* tetragonal Cd4CuPd5 [P4/mmm, #123], +4.5% axial strain in the [110] direction: DFT-r2SCAN density of states within about 0.2 eV of the Fermi energy 0.323 states/eV per atom, strain energy 10.93 meV/atom, uniaxial stress (+ tensile, − compressive) 3.470 GPa
* cubic Cu4AgDy [F-43m, #216], +2% isotropic strain within the (111) plane: DFT-PBEsol (remark: doubtful: the run may have ended in a false, metastable or unconverged electronic or spin state) density of states within about 0.2 eV of the Fermi energy 1.694 states/eV per atom, degree of spin polarisation around EF -67.42 %, max. atomic spin moment ms 4.747 μB
* hexagonal RuZrAs [P-62m, #189]: rSCAN density of states within about 0.2 eV of the Fermi energy 0.627 states/eV per atom
* orthorhombic RuSiO4 [Cmmm, #65]: DFT-PBEsol density of states within about 0.2 eV of the Fermi energy 0.392 states/eV per atom
* monoclinic Ni2Zr3Si3Ge [Cm, #8]: DFT-r2SCAN density of states within about 0.2 eV of the Fermi energy 0.355 states/eV per atom
* MgScAl6 [P4/mmm]: DFT (LDA) density of states within about 0.2 eV of the Fermi energy 0.416 states/eV per atom
* Zr3S3Se2Te [P3m1]: DFT-PBEsol density of states within about 0.2 eV of the Fermi energy 0.195 states/eV per atom
* rhombohedral Cr2TaTiC4 [R-3m, #166]: DFT-r2SCAN (remark: doubtful: a missing or small moment may come from starting with too little spin, or none) density of states within about 0.2 eV of the Fermi energy 0.701 states/eV per atom
* monoclinic Zn5S2Se2Te [C2/m, #12]: AM05 density of states within about 0.2 eV of the Fermi energy 0.098 states/eV per atom
* rhombohedral TiBaH4 [R-3m, #166]: DFT-HSE06 density of states within about 0.2 eV of the Fermi energy 0.288 states/eV per atom, arithmetic mean of the Voigt and Reuss shear moduli 33.26 GPa, Hill-averaged Young's modulus 84.35 GPa, elastic modulus C11 80.86 GPa, elastic modulus C12 32.91 GPa, elastic modulus C13 46.83 GPa
* orthorhombic MnV [Imma, #74]: DFT-r2SCAN density of states within about 0.2 eV of the Fermi energy 0.624 states/eV per atom, mean Fermi velocity ⟨vF⟩ 4.504 10⁵ m/s, arithmetic mean of the Voigt and Reuss shear moduli 126.0 GPa, Hill-averaged Young's modulus 324.4 GPa, Poisson's ratio (Hill) 0.288, longitudinal sound velocity vl (polycrystalline) 7.489 km/s
* orthorhombic Zn2Mg2S3Te [Pmmm, #47]: r²SCAN+rVV10 density of states within about 0.2 eV of the Fermi energy 0.089 states/eV per atom
* Nb4TaC5 [I4/m]: DFT-PBEsol density of states within about 0.2 eV of the Fermi energy 0.355 states/eV per atom
* trigonal CuNiCo [P3m1, #156], under 8 GPa pressure: DFT (LDA) density of states within about 0.2 eV of the Fermi energy 0.994 states/eV per atom, mean Fermi velocity ⟨vF⟩ 3.111 10⁵ m/s, degree of spin polarisation around EF -61.46 %, max. atomic spin moment ms 1.426 μB, magnetocrystalline anisotropy energy (positive for an easy axis) 0.044 meV/atom, magnetocrystalline anisotropy constant K (K > 0 for an easy axis) 0.711 MJ/m³
* tetragonal GaNiPtCo [P4/nmm, #129]: DFT-HSE06 (remark: doubtful: it relaxed to a cell whose proportions differ from the given one's by over 8%) density of states within about 0.2 eV of the Fermi energy 0.192 states/eV per atom, degree of spin polarisation around EF 6.62 %, max. atomic spin moment ms 1.783 μB
* WRu2Zn [P4/mmm], on the lattice of WCo2Zn: DFT-HSE06 density of states within about 0.2 eV of the Fermi energy 0.707 states/eV per atom, mean Fermi velocity ⟨vF⟩ 6.417 10⁵ m/s
* trigonal AlGeSb [P-3m1, #164]: DFT-PBEsol density of states within about 0.2 eV of the Fermi energy 0.073 states/eV per atom
* hexagonal AlAgY [P-6m2, #187]: HSE12s density of states within about 0.2 eV of the Fermi energy 0.355 states/eV per atom, relative total energy (Imm2 phase taken as zero) 17.85 meV/atom
* BaHgGe [P63/mmc], on the lattice of BaHgSn: SG4 (remark: doubtful) density of states within about 0.2 eV of the Fermi energy 0.148 states/eV per atom
* tetragonal Pd4MnTi3 [P4/mmm, #123]: DFT (LDA) density of states within about 0.2 eV of the Fermi energy 0.628 states/eV per atom
* monoclinic Ni5Pd2Pt2 [C2/m, #12]: DFT-r2SCAN density of states within about 0.2 eV of the Fermi energy 1.236 states/eV per atom, degree of spin polarisation around EF -78.47 %, max. atomic spin moment ms 0.914 μB
* orthorhombic CuAu2 [Cmcm, #63], (001)-plane biaxial strain: +2%, cell clamped out of plane: DFT-PBEsol density of states within about 0.2 eV of the Fermi energy 0.289 states/eV per atom, strain energy 11.99 meV/atom, avg. in-plane stress (+ = tension) 6.235 GPa
* tetragonal Ru4MoTi5 [P4/mmm, #123]: DFT-r2SCAN density of states within about 0.2 eV of the Fermi energy 0.493 states/eV per atom
* CaPd4In2Sn [R-3m]: DFT-HSE06 density of states within about 0.2 eV of the Fermi energy 0.270 states/eV per atom